VMo7 in R-3m, rhombohedral, Va_V^{×} defect, 32-atom cell; DFT-r2SCAN; mean outward relaxation of the nearest neighbours around the defect: -0.009 Å; largest host-atom relaxation distance: 0.017 Å
Co3Al3Si in R-3m, rhombohedral, Ga_Si defect, 1 in 4; DFT-HSE06 (remark: doubtful: it includes the strain energy of another functional's geometry); ΔE_sub: 0.4 eV
Zr2Si in I4/mcm, Sb substituting for Zr, 1 in 16; DFT-HSE06; average DOS within approximately ±0.4 eV of the Fermi level: 0.371 states/eV per atom
Cs2PbO2 in P-1; DFT-r2SCAN; heat of formation: -1.4 eV/atom
Zr3SnTe8 in P63mc, hexagonal, Sn_i^{×} defect, 24-atom cell, from the pure elements; DFT-PBEsol; defect formation enthalpy ΔH_f: -0.7 eV
tin in P63/mmc, hexagonal, (0001) surface plane, 3.8 Å film, hydrogen-capped; PBEsol+D3; valence band maximum below the vacuum level: 4.8 eV
Fe3Ir in P4/mmm, Ni substituting for Ir, 1 in 8; DFT-r2SCAN; ΔE_sub: 0.6 eV
bismuth germanate in I-43d, cubic, As_Bi defect, 1 in 8; DFT-HSE06; ΔE_sub: 0.5 eV
YScN2 in P-3m1, trigonal; DFT-r2SCAN; a: 3.325 Å; unit cell dimension c: 16.29 Å
Ag2GaBO4 in I-4, tetragonal, (100) surface plane, 9.7 Å film; DFT-r2SCAN; conduction band minimum below the vacuum level: 4.5 eV
MgMn5O8 in I-4m2, tetragonal; SCAN+rVV10 (remark: not the ground state); maximum site-projected spin moment: 4.427 μ_B
Ti3Pd5 in P4/mmm, tetragonal; r2SCAN+SOC; average DOS within approximately ±0.4 eV of the Fermi level: 0.698 states/eV per atom
BaScCuTe2Se in Cmc21, orthorhombic; DFT-PBEsol; excess enthalpy over a mechanical mixture of Cmcm BaScCuTe3 and Cmcm BaScCuSe3: 17.79 meV atom⁻¹
barium magnesium fluoride in Cmc21, orthorhombic, (010) surface plane, 7.3 Å film; DFT-r2SCAN; surface energy σ: 0.4 J/m²
Ni2Cu13 in P-1, triclinic; PET-OMat-S (machine-learned potential) (remark: without LO-TO splitting); highest Γ-point phonon frequency: 250 cm-1
orthorhombic antimony trisulfide, free-standing 2D crystal, 2 layers; rev-vdW-DF2; valence band maximum below the vacuum level: 5.6 eV
Fr2Tl3I5 in C2/m, monoclinic, (010) surface plane, 7.6 Å film; r2SCAN+D3(BJ)-ATM; valence band maximum below the vacuum level: 4.9 eV
Mg2SSe in I-42d, (110) surface, 10.2 Å film; PBEsol+D3; conduction band minimum below the vacuum level: 3.1 eV
ordered Sn0.25Ge0.5Si0.25Se2 in P2, monoclinic, In_Ge defect (site 2 of 2), 1 in 8; BEEF-vdW (remark: doubtful: it includes the strain energy of another functional's geometry); ΔE_sub: 0.4 eV
Ti2Co3Al3 in P4mm, Zn substituting for Al (12-fold site), 1 in 12; DFT (LDA); average DOS within approximately ±0.4 eV of the Fermi level: 0.662 states/eV per atom
Fr2NaFeCl6 in Fm-3m; DFT-HSE06; heat of formation: -1.7 eV/atom
2H-niobium disulfide; r2SCAN+D3(BJ); average DOS within approximately ±0.4 eV of the Fermi level: 0.691 states/eV per atom
Y4RuPt3 in P4/mmm, tetragonal; DFT-PBEsol; average DOS within approximately ±0.2 eV of the Fermi level: 0.408 states/eV per atom; G_H: 45.03 GPa; Hill-averaged Young's modulus: 120.6 GPa; elastic stiffness c11: 190.0 GPa; elastic stiffness c12: 85.76 GPa; elastic stiffness c13: 97.74 GPa
Sc3C in R-3m, rhombohedral, (11-20) surface plane, 4.9 Å film; HISS (remark: doubtful: it includes the strain energy of another functional's geometry); surface energy σ: 1.6 J/m²
Sr4Pd5Zn3 in P-6m2, hexagonal, In_Zn defect (site 2 of 2), 1 in 9; SevenNet-l3i5 (machine-learned potential); ΔE_sub: -0.2 eV
SrScPt2Ga2 in P-3m1, (10-10) surface, 11.4 Å film; DFT-PBEsol; WF: 4.2 eV
CsScMnBr6 in P312, trigonal, (11-20) surface plane, 13.6 Å film; DFT-HSE06; net magnetic moment μ: 0.6 μB/atom
NpS in Fm-3m, (001) surface, 8.1 Å film; MVS; net magnetic moment μ: 2.0 μB/atom
CaPbF6 in Fm-3m, V substituting for Pb, 1 in 4; DFT-HSE06 (remark: doubtful: it includes the strain energy of another functional's geometry); ΔE_sub: -5.5 eV
Hf6GaSb2 in P-62m, hexagonal; r2SCAN+D3(BJ)-ATM; heat of formation: -0.6 eV/atom
HfAg4Zn5 in P4/mmm, (110) surface, 8.7 Å film; r2SCAN+D3(BJ)-ATM (remark: doubtful); average DOS within approximately ±0.2 eV of the Fermi level: 0.452 states/eV per atom
LaAg2Zn2 in I4/mmm, tetragonal, (100) surface plane, 6.4 Å film; r2SCAN+SOC; average DOS within approximately ±0.2 eV of the Fermi level: 0.702 states/eV per atom